First-principles data

SrHf0.375Zr0.625O3 in No. 140, random mixed crystal
functional: HSE06
remark: The cell didn't keep the structure that is given, since the atoms of one kind of site moved 0.36 Å together, so its values are those of a distorted form
theoretical band gap: 5.45 eV